[r2SCAN+rVV10] heterobilayer of Bi2Se3 stacked on polar α-In2Se3, 1×1 stacked on 1×1, lattice mismatch accommodated by straining the polar layer, polarized away from Bi2Se3 with its sixfold-coordinated side in contact (remark: not checked against measurements): electrostatic potential step (vacuum above minus below) = -1.216 V
[LAK on r2SCAN geometries] In-Ga-O in the amorphous phase (In:Ga at. ratio 1:1), O atom (bonded to 1 In and 2 Ga; to 2 In and 2 Ga without the defect; 2.78 Å from the defect) at an O vacancy with one H 3.3 Å away (charge -1; as H on metal; the missing O was bonded to 1 In and 2 Ga; the metals nearest to the vacant site are In at 1.5 Å, Ga at 1.7 Å, Ga at 2.7 Å, Ga at 3.5 Å and In at 3.7 Å) (remark: such values missed their lab check; a learned potential made the glass; metals trap two of the electrons, and in HSE06 such forms are almost never as stable as charge +1): quadrupole coupling C_Q of ¹⁷O = 5.76 MHz
[harmonic transition-state theory on optB88-vdW//rev-vdW-DF2] reaction TiCpCl3* → Ti(cyclo[CCHCHCHCH])Cl3* + H* on Al-terminated Al3Ti(110) precovered with 17.1 H per nm², slab cell with a surface area of 1.4 nm² (remark: the same calculation in rev-vdW-DF2 missed its lab check on clean surfaces' barriers; the surface itself rearranges; the layer rearranges into a higher form than its reference, and a lower one may exist; the search may have missed a lower arrangement of the layer; any barrier to entering the layer is left out; may be too fast, as any rise to the separated fragments isn't counted): log10 of the reaction probability per collision from the gas (300 °C, if the layer doesn't block it) = -3.8
[DFT-r2SCAN] SnO2:Se (P42/mnm, 4.17% of the Sn sublattice, [Se] = 1.1×10²¹ cm⁻³), regularly spaced neutral dopants, constrained to the pristine r2SCAN cell, no SO coupling (remark: not checked against measurements): calculated band gap of the undoped host = 1.787 eV, calculated gap between the doped cell's filled and empty bands (at the sampled k-points) = 1.699 eV
[r2SCAN on r2SCAN+rVV10 geometries] amorphous Si30B8O72 (borosilicate glass, 4 B : 15 Si), reaction B-O + H2 → B-H + H-O of one molecule with one B-O bond, at a representative 1.36 Å B–O bond, attacked B coordinated by 3 O, leaving O by 1 B and 1 Si, B–O–Si angle 149° (remark: the same calculation in r2SCAN+rVV10 missed its lab check on reaction energies; the glass is a bond-switching model): reaction energy (from the free gas and the empty glass, negative if favourable) = 1.07 eV
[DFT-HSE06] ordered Hf0.5Zr0.5O2 (P2_1), Cd at the Hf position (Cd_{Hf}), ordered structure, atoms exchanged with the bulk elements (remark: a hybrid suits this metal reservoir poorly; not checked against measurements): formation energy with Fermi level in mid gap = 7.85 eV, most stable charge with Fermi level in mid gap = -2 e, formation energy with Fermi level at valence band top (charge 0) = 11.21 eV, formation energy with Fermi level at valence band top (charge -2) = 13.58 eV
[r2SCAN ΔSCF on r2SCAN+rVV10 geometries] bare TiN(100), F atom (bonded to Ti of the surface; one of 3 alike) of reacted SF4 (split into FS (on Ti) and 3 × F (on Ti)), coverage 0.86 per nm² (remark: not checked against measurements; other products may be lower): core-level F 1s binding-energy shift (relative to F bonded to S in gaseous SF4, a mean over 4 such atoms, after adding the adsorbate-free surface's work function) = -7.35 eV, initial-state part of the F 1s shift (relative to F bonded to S in gaseous SF4, a mean over 4 such atoms, after adding the adsorbate-free surface's work function) = -4.07 eV, final-state (screening) part of the F 1s shift (relative to F bonded to S in gaseous SF4, a mean over 4 such atoms, after adding the adsorbate-free surface's work function) = -3.28 eV
[r2SCAN+rVV10] tetragonal (P42/nmc) HfO2 co-doped with 6.25 at.% Sr and 12.5 at.% Ta (cation basis), stress-free, Hf26Ta4Sr2O64 SQS supercell, one configuration (remark: not checked against measurements; the tetragonal cell is distorted, and is tetragonal only on average): Hill bulk modulus = 231 GPa, Hill shear modulus = 82 GPa